DFT results

According to transition-state theory on rev-vdW-DF2//r2SCAN+rVV10, the reaction Si-H* + SiMe3(NMe2) → Si-NMe2* + SiHMe3 (SiMe3(NMe2) = (dimethylamino)trimethylsilane) on Si(100)-(2×1), with one NH2 and one H on each dimer, and every NH2 on the same side of the row (1.18 nm² cell, gas at 10 Pa) (remark: this method missed its lab check on sticking probabilities; a higher saddle may lie on the way; an unconfirmed saddle; from a constrained structure, not a true saddle; with estimated vibrations) has a log10 of the rate constant of the reaction from the adsorbed state in s⁻¹ (250 °C) of -4.6.
According to r2SCAN + harmonic transition-state theory, an As dangling bond (backed by three Ga) near the interface of HfO$_2$ on GaAs(110) (1.3 Å into the GaAs from interface 1, the upper (110) face of GaAs against HfO2, total charge 0, reaction: As• + H2 → As-H + H) (remark: one path at one site in one model; the released atom ends up bonded, not free; an end point may not be fully relaxed; only H's modes are counted; no tunnelling; not checked against measurements) has a kinetic isotope effect on the reverse rate, hydrogen over deuterium (at 125 °C) of 1.5 and a kinetic isotope effect on the reverse rate, hydrogen over deuterium (at 400 °C) of 1.4.
At the HSE06 level, C on Hf's site in HfZrO4 [Cmmm] (remark: a further charge may be stable; the carriers may be the host's own; a charge may not be stable) shows a highest stable charge of 4 e.
At the RPBE on rescaled r2SCAN geometries level, one hydrogen atom captured by a single vacancy in Rh (rhodium) [Fm$\bar{3}$m, no. 225] (nearest neighbors of H: 3 Rh) shows a binding energy of interstitial H to the vacancy (positive if they attract, without zero-point energy) of 0.41 eV and a binding energy of interstitial H to the vacancy (positive if they attract, with zero-point energy from r2SCAN) of 0.36 eV.